DFT results

Crystal; Space group; Theory; Electronic mean free path ℓ at T = 300 K calculated with r²SCAN [nm]
rhombohedral ordered Hf0.75Ti0.25N; R-3m; phonons alone in r2SCAN, at 300 K; 3.9
monoclinic O2Zr5; C2/c; phonons alone in r2SCAN, at 300 K; 4.9
tetragonal GeZr2; I4/mcm; phonons alone in r2SCAN, at 300 K; 8.9
hexagonal Al3Ge2IrSc3; P-62m; phonons alone in r2SCAN, at 300 K; 8.4